When a sheet of Hf2ZrS4Se2 (Cm) (1 layer) is calculated with DFT (LDA), the E_vac − E_CBM is 5.43 eV.
We ran r2SCAN+SOC on the Ga2AlNAs2(010) surface (#8) (7.5 Å slab) and found that its E_vac − E_CBM is 3.71 eV.